{"compound": "As1 Ge1 Ta1", "space_group": "P4/nmm, tetragonal", "system": "gap: HSE06", "method": "r2SCAN, with independent particles", "absorber thickness for OD = 3 at λ = 193 nm [nm]": 34, "n (film, λ = 193 nm)": 1.58, "Im(ñ) of the film at 193 nm": 3.14}
{"compound": "Cu6Cd3Sb4S12", "space_group": "R3", "system": "temperature: 300", "method": "Boltzmann equation in r2SCAN", "average lattice thermal conductivity at 300 K from the Boltzmann transport equation with r2SCAN [W m-1 K-1]": 2.53, "smallest principal value of the lattice thermal conductivity tensor at 300 K from the Boltzmann transport equation with r²SCAN [W m-1 K-1]": 2.52, "highest-to-lowest directional ratio of lattice thermal conductivity κl at 300 K obtained by solving the BTE with r2SCAN force constants": 1.01, "mode-averaged phonon linewidth normalized by frequency at 300 K with the r2SCAN meta-GGA [%]": 2.6, "relative coherence contribution to the lattice thermal conductivity at 300 K (r2SCAN) [%]": 8.00}
{"compound": "Si1 Te4 Tl2 Zn1", "space_group": "I-42m, tetragonal", "method": "HSE06", "ΔEf [eV atom⁻¹]": -0.36}
{"compound": "Cl1 Cs1 F2", "space_group": "R-3m, rhombohedral", "method": "HSE06", "calculated direct band gap [eV]": 5.55}
{"compound": "As2 Bi1 Cs5 Si1", "space_group": "P2_1/m, monoclinic", "method": "r²SCAN", "atomic volume [Å³/atom]": 43.2}
{"compound": "Sc2Nb3Cu", "space_group": "P4/mmm", "method": "r²SCAN", "crystal density [g/cm^3]": 6.43, "energy relative to the most stable decomposition products [meV atom⁻¹]": 99, "atomization energy per atom [eV atom⁻¹]": 5.21, "density of states at the Fermi level [per eV per atom]": 1.07}
{"compound": "Al3 Na2 O6 Pt1", "space_group": "R-3m, rhombohedral", "method": "r²SCAN", "atomic volume [Å³/atom]": 9.7}
{"compound": "Cd2 Cs1 In1 Te4", "space_group": "P3_121, trigonal", "system": "(10-11) surface plane", "method": "r²SCAN", "surface energy σ [J m⁻²]": 0.24}
{"compound": "Sc2TiCN2", "space_group": "P-3m1", "method": "r²SCAN", "ΔEf [eV atom⁻¹]": -1.52}
{"compound": "Hf1 S3 Sn1", "space_group": "P2_1/c, monoclinic", "method": "G0W0 with spin-orbit coupling", "calculated band gap [eV]": 2.08}
{"compound": "C1 N1 Zr2", "space_group": "R-3m, rhombohedral", "method": "r²SCAN", "calculated band gap [eV]": 0.00}
{"compound": "Ag1 Rh1 Y2", "space_group": "Fm-3m, cubic", "method": "PBEsol", "atomic volume [Å³/atom]": 21.0}
{"compound": "Br1 Ga1 I1 Mg1 Te1", "space_group": "R3m, rhombohedral", "system": "gap: HSE06, wavelength: 193, period: 100, width: 30, height: 150", "method": "Meep, on r2SCAN+rVV10 with the gap of HSE06", "WGP extinction ratio at 193 nm [dB]": 31.9, "WGP transmittance at 193 nm [%]": 27}
{"compound": "Pb1 Se4 Sn3", "space_group": "P2_1/m, monoclinic", "method": "r2SCAN+rVV10", "net magnetic moment μ [μB per atom]": 0.00}
{"compound": "C1 Ca1", "space_group": "C2/c, monoclinic", "method": "r2SCAN with the coupling to phonons", "γ (r2SCAN) [mJ/(mol K²)]": 1.16}
{"compound": "As3 Ga4 Sb1", "space_group": "P-43m, cubic", "system": "(110) surface plane", "method": "r2SCAN+rVV10", "surface energy σ [J m⁻²]": 0.77}
{"compound": "Fe1 Ru1 Si1 Ti1", "space_group": "P4/nmm, tetragonal", "method": "r²SCAN", "atomic volume [Å³/atom]": 12.3}
{"compound": "As2 Cu1 Lu1 Zn1", "space_group": "Pnma, orthorhombic", "system": "(103) surface plane", "method": "r²SCAN", "electron work function [eV]": 4.11}
{"compound": "C1 Ti2 Tl1", "space_group": "R-3m, rhombohedral", "method": "r²SCAN", "ΔEf [eV atom⁻¹]": -0.66}
{"compound": "K2 Mo1 O4", "space_group": "C2/m, monoclinic", "system": "(11-1) surface plane", "method": "r2SCAN+rVV10", "surface energy σ [J m⁻²]": 0.37}
{"compound": "Li5MgAlSi", "space_group": "R3m", "method": "r²SCAN", "crystal density [g/cm^3]": 1.43, "atomization energy per atom [eV atom⁻¹]": 2.40, "density of states at the Fermi level [per eV per atom]": 0.27}
{"compound": "Ge1 Hf1 Pd1", "space_group": "F-43m, cubic", "method": "HSE06", "calculated band gap [eV]": 0.79}
{"compound": "Gd1 H2 O2 Y1", "space_group": "P4/nmm, tetragonal", "method": "r²SCAN", "bulk elastic modulus [GPa]": 124}
{"compound": "Ca1 O5 Ti2", "space_group": "Pmmn, orthorhombic", "method": "r²SCAN", "atomic volume [Å³/atom]": 12.8}